First-principles data

Formula & Symmetry & System & Functional & Remark & Result \\
\hline
Al₄As₃P & No. 215 & neutral vacant P site (VP), simulation box of 32 atoms & GGA-PBEsol & doubtful & net spin moment of the cell 0.338 μB; largest spin moment on one atom 0.014 μB \\
In₂SeTe & - & substitutional P impurity at the Te site (PTe) in a sheet, x_P = 25% & WC & - & net spin moment of the cell 0.960 μB; largest spin moment on one atom 0.444 μB \\
GaInO₄Zn & No. 160 & substitutional Hg impurity at the Ga site (HgGa), 1/4 substitution & RPBE & doubtful: a missing or small moment may come from starting with too little spin, or none & net spin moment of the cell 0.000 μB; largest spin moment on one atom 0.000 μB \\
K₂NbO₆Sb & No. 38 & substitutional N impurity at the O site (NO) (next to 2 Nb), x_N = 8.33% & GGA-PBEsol & - & net spin moment of the cell 1 μB \\
MoS₄W & No. 160 & substitutional Sb impurity at the S site (SbS) (site 4 of 4), 1/16 substitution & PBE+D3(BJ) & doubtful: the moment doesn't fit the electron count, so bands are partly filled on this k-mesh & net spin moment of the cell 0.782 μB; largest spin moment on one atom 0.109 μB \\
cubic F₃KMn & - & substitutional Cs impurity at the K site (CsK), 1/8 substitution & PBEsol+U & - & net spin moment of the cell 0.000 μB; largest spin moment on one atom 4.663 μB \\
Hf₂S₃Se₃Zr & No. 156 & substitutional As impurity at the Se site (AsSe) (site 3 of 3), 1/12 substitution & GGA-PBE & doubtful & net spin moment of the cell 0.302 μB; largest spin moment on one atom 0.145 μB \\
HfO₈Ti₂Zr & No. 6 & substitutional N impurity at the O site (NO) (site 1 of 8), x_N = 12.5% & LDA & - & net spin moment of the cell 1 μB; largest spin moment on one atom 0.482 μB \\
Al4TeSe2S & P3m1 & I substituting for Se (site 1 of 2), 1 in 8 & PBE+D3 & doubtful: the moment doesn't fit the electron count, so bands are partly filled on this k-mesh & net spin moment of the cell 0.781 μB; largest spin moment on one atom 0.035 μB \\
Mo₂S₃Te & No. 156 & neutral vacant S site (VS) (site 3 of 3), simulation box of 24 atoms & rev-vdW-DF2 & doubtful & net spin moment of the cell 0.117 μB; largest spin moment on one atom 0.035 μB \\
CdZnSe2 & R3m & neutral Zn vacancy, 28-atom cell & GGA-PBE & doubtful: the moment doesn't fit the electron count, so bands are partly filled on this k-mesh & net spin moment of the cell 0.545 μB; largest spin moment on one atom 0.065 μB \\
InAlAs2 & R3m & Sn substituting for As (next to 1 Al and 3 In), 25% Sn & PW91 & doubtful & net spin moment of the cell 0.276 μB; largest spin moment on one atom 0.092 μB \\